At the r²SCAN shifted to the HSE06 gap level, PaGeO4Br (space group C2/m) shows a threshold energy for direct absorption of 1 per micrometer of 3.30 eV, a calculated energy difference ΔE (absorption onset minus band gap) of 0.26 eV, a threshold energy for direct absorption of 10 per micrometer of 3.61 eV, a coefficient of direct absorption for 589 nm light of 0.00 per μm and an ideal PCE at 0.5 μm absorber thickness (direct transitions only) of 2.9 %.
According to r²SCAN+U shifted to the HSE06 gap, Mn2P2O7 (space group P21/c) has a threshold energy for direct absorption of 1 per micrometer of 6.00 eV, a calculated energy difference ΔE (absorption onset minus band gap) of 0.86 eV, a threshold energy for direct absorption of 10 per micrometer of 7.57 eV, a coefficient of direct absorption for 589 nm light of 0.00 per μm and an ideal PCE at 0.5 μm absorber thickness (direct transitions only) of 0.0 %.
According to r²SCAN shifted to the HSE06 gap, Sr2AcGaO5 (space group I4/mcm) has a threshold energy for direct absorption of 1 per micrometer of 5.07 eV, a calculated energy difference ΔE (absorption onset minus band gap) of 0.14 eV, a threshold energy for direct absorption of 10 per micrometer of 6.37 eV, a coefficient of direct absorption for 589 nm light of 0.00 per μm and an ideal PCE at 0.5 μm absorber thickness (direct transitions only) of 0.0 %.
At the r²SCAN+rVV10 shifted to the HSE06 gap level, RbHgIF2 (space group P21/m) shows a threshold energy for direct absorption of 1 per micrometer of 3.40 eV, a calculated energy difference ΔE (absorption onset minus band gap) of 0.06 eV, a threshold energy for direct absorption of 10 per micrometer of 4.23 eV, a coefficient of direct absorption for 589 nm light of 0.00 per μm and an ideal PCE at 0.5 μm absorber thickness (direct transitions only) of 1.6 %.
According to r²SCAN shifted to the HSE06 gap, CeMg2TiN4 (space group Pmn21) has a threshold energy for direct absorption of 1 per micrometer of 2.93 eV, a calculated energy difference ΔE (absorption onset minus band gap) of 0.17 eV, a threshold energy for direct absorption of 10 per micrometer of 3.07 eV, a coefficient of direct absorption for 589 nm light of 0.00 per μm and an ideal PCE at 0.5 μm absorber thickness (direct transitions only) of 5.4 %.
At the r²SCAN+U shifted to the HSE06 gap level, Li2CrVO4 (space group C2/m) shows a threshold energy for direct absorption of 1 per micrometer of 3.09 eV, a calculated energy difference ΔE (absorption onset minus band gap) of 0.52 eV, a threshold energy for direct absorption of 10 per micrometer of 3.09 eV, a coefficient of direct absorption for 589 nm light of 0.00 per μm and an ideal PCE at 0.5 μm absorber thickness (direct transitions only) of 2.7 %.
At the r²SCAN shifted to the HSE06 gap level, Eu3GdV4O16 (space group C222) shows a threshold energy for direct absorption of 1 per micrometer of 3.52 eV, a calculated energy difference ΔE (absorption onset minus band gap) of 0.06 eV, a threshold energy for direct absorption of 10 per micrometer of 3.78 eV, a coefficient of direct absorption for 589 nm light of 0.00 per μm and an ideal PCE at 0.5 μm absorber thickness (direct transitions only) of 1.2 %.
According to r²SCAN+U shifted to the HSE06 gap, FeV(PO4)2(OH)2 (space group P-1) has a threshold energy for direct absorption of 1 per micrometer of 2.88 eV, a calculated energy difference ΔE (absorption onset minus band gap) of 0.12 eV, a threshold energy for direct absorption of 10 per micrometer of 3.01 eV, a coefficient of direct absorption for 589 nm light of 0.00 per μm and an ideal PCE at 0.5 μm absorber thickness (direct transitions only) of 5.9 %.
At the r²SCAN+U shifted to the HSE06 gap level, ZnCrVO4 (space group Imma) shows a threshold energy for direct absorption of 1 per micrometer of 2.93 eV, a calculated energy difference ΔE (absorption onset minus band gap) of 0.37 eV, a threshold energy for direct absorption of 10 per micrometer of 2.97 eV, a coefficient of direct absorption for 589 nm light of 0.00 per μm and an ideal PCE at 0.5 μm absorber thickness (direct transitions only) of 4.3 %.
At the r²SCAN shifted to the HSE06 gap level, YOF (space group P21/c) shows a threshold energy for direct absorption of 1 per micrometer of 6.85 eV, a calculated energy difference ΔE (absorption onset minus band gap) of 0.19 eV, a threshold energy for direct absorption of 10 per micrometer of 7.30 eV, a coefficient of direct absorption for 589 nm light of 0.00 per μm and an ideal PCE at 0.5 μm absorber thickness (direct transitions only) of 0.0 %.
According to r²SCAN+U shifted to the HSE06 gap, AgBiCoF6 (space group P-31c) has a threshold energy for direct absorption of 1 per micrometer of 4.61 eV, a calculated energy difference ΔE (absorption onset minus band gap) of 0.54 eV, a threshold energy for direct absorption of 10 per micrometer of 4.82 eV, a coefficient of direct absorption for 589 nm light of 0.00 per μm and an ideal PCE at 0.5 μm absorber thickness (direct transitions only) of 0.0 %.
At the r²SCAN shifted to the HSE06 gap level, LaAlO3 (space group P-1) shows a threshold energy for direct absorption of 1 per micrometer of 6.44 eV, a calculated energy difference ΔE (absorption onset minus band gap) of 0.44 eV, a threshold energy for direct absorption of 10 per micrometer of 6.89 eV, a coefficient of direct absorption for 589 nm light of 0.00 per μm and an ideal PCE at 0.5 μm absorber thickness (direct transitions only) of 0.0 %.
According to r²SCAN+rVV10 shifted to the HSE06 gap, C15H16AgN3O3S (space group P-1) has a threshold energy for direct absorption of 1 per micrometer of 3.73 eV, a calculated energy difference ΔE (absorption onset minus band gap) of 0.03 eV, a threshold energy for direct absorption of 10 per micrometer of 3.82 eV, a coefficient of direct absorption for 589 nm light of 0.00 per μm and an ideal PCE at 0.5 μm absorber thickness (direct transitions only) of 0.5 %.
At the r²SCAN shifted to the HSE06 gap level, BaLa2BeO5 (space group P21/c) shows a threshold energy for direct absorption of 1 per micrometer of 5.76 eV, a calculated energy difference ΔE (absorption onset minus band gap) of 0.36 eV, a threshold energy for direct absorption of 10 per micrometer of 6.17 eV, a coefficient of direct absorption for 589 nm light of 0.00 per μm and an ideal PCE at 0.5 μm absorber thickness (direct transitions only) of 0.0 %.
According to r²SCAN+rVV10 shifted to the HSE06 gap, C14H22O8P2S2 (space group P-1) has a threshold energy for direct absorption of 1 per micrometer of 3.97 eV, a calculated energy difference ΔE (absorption onset minus band gap) of 0.07 eV, a threshold energy for direct absorption of 10 per micrometer of 3.98 eV, a coefficient of direct absorption for 589 nm light of 0.00 per μm and an ideal PCE at 0.5 μm absorber thickness (direct transitions only) of 0.0 %.
At the r²SCAN shifted to the HSE06 gap level, CsLiPbF6 (space group P312) shows a threshold energy for direct absorption of 1 per micrometer of 5.76 eV, a calculated energy difference ΔE (absorption onset minus band gap) of 0.15 eV, a threshold energy for direct absorption of 10 per micrometer of 6.12 eV, a coefficient of direct absorption for 589 nm light of 0.00 per μm and an ideal PCE at 0.5 μm absorber thickness (direct transitions only) of 0.0 %.
According to r²SCAN shifted to the HSE06 gap, BaYbSi4N7 (space group P63mc) has a threshold energy for direct absorption of 1 per micrometer of 3.65 eV, a calculated energy difference ΔE (absorption onset minus band gap) of 0.06 eV, a threshold energy for direct absorption of 10 per micrometer of 4.15 eV, a coefficient of direct absorption for 589 nm light of 0.00 per μm and an ideal PCE at 0.5 μm absorber thickness (direct transitions only) of 0.8 %.
According to r²SCAN shifted to the HSE06 gap, CsNp(SO4)2 (space group P21/c) has a threshold energy for direct absorption of 1 per micrometer of 4.25 eV, a calculated energy difference ΔE (absorption onset minus band gap) of 0.15 eV, a threshold energy for direct absorption of 10 per micrometer of 6.22 eV, a coefficient of direct absorption for 589 nm light of 0.00 per μm and an ideal PCE at 0.5 μm absorber thickness (direct transitions only) of 0.0 %.
According to r²SCAN+rVV10 shifted to the HSE06 gap, CsTl2ZnBr5 (space group I4/mcm) has a threshold energy for direct absorption of 1 per micrometer of 4.15 eV, a calculated energy difference ΔE (absorption onset minus band gap) of 0.16 eV, a threshold energy for direct absorption of 10 per micrometer of 4.49 eV, a coefficient of direct absorption for 589 nm light of 0.00 per μm and an ideal PCE at 0.5 μm absorber thickness (direct transitions only) of 0.0 %.
According to r²SCAN+rVV10 shifted to the HSE06 gap, GeF2 (space group Pnma) has a threshold energy for direct absorption of 1 per micrometer of 5.64 eV, a calculated energy difference ΔE (absorption onset minus band gap) of 0.43 eV, a threshold energy for direct absorption of 10 per micrometer of 5.73 eV, a coefficient of direct absorption for 589 nm light of 0.00 per μm and an ideal PCE at 0.5 μm absorber thickness (direct transitions only) of 0.0 %.
According to r²SCAN+rVV10 shifted to the HSE06 gap, C14H11N3O5 (space group P-1) has a threshold energy for direct absorption of 1 per micrometer of 2.92 eV, a calculated energy difference ΔE (absorption onset minus band gap) of 0.07 eV, a threshold energy for direct absorption of 10 per micrometer of 2.92 eV, a coefficient of direct absorption for 589 nm light of 0.00 per μm and an ideal PCE at 0.5 μm absorber thickness (direct transitions only) of 5.3 %.
According to r²SCAN shifted to the HSE06 gap, CsRbSeF6 (space group P3m1) has a threshold energy for direct absorption of 1 per micrometer of 6.06 eV, a calculated energy difference ΔE (absorption onset minus band gap) of 0.42 eV, a threshold energy for direct absorption of 10 per micrometer of 6.06 eV, a coefficient of direct absorption for 589 nm light of 0.00 per μm and an ideal PCE at 0.5 μm absorber thickness (direct transitions only) of 0.0 %.
According to r²SCAN+rVV10 shifted to the HSE06 gap, C5H5N3O4 (space group P21/c) has a threshold energy for direct absorption of 1 per micrometer of 4.02 eV, a calculated energy difference ΔE (absorption onset minus band gap) of 0.05 eV, a threshold energy for direct absorption of 10 per micrometer of 4.06 eV, a coefficient of direct absorption for 589 nm light of 0.00 per μm and an ideal PCE at 0.5 μm absorber thickness (direct transitions only) of 0.0 %.
At the r²SCAN+U+rVV10 shifted to the HSE06 gap level, Fe(BF4)2 (space group C2/m) shows a threshold energy for direct absorption of 1 per micrometer of 7.36 eV, a calculated energy difference ΔE (absorption onset minus band gap) of 2.97 eV, a threshold energy for direct absorption of 10 per micrometer of 9.47 eV, a coefficient of direct absorption for 589 nm light of 0.00 per μm and an ideal PCE at 0.5 μm absorber thickness (direct transitions only) of 0.0 %.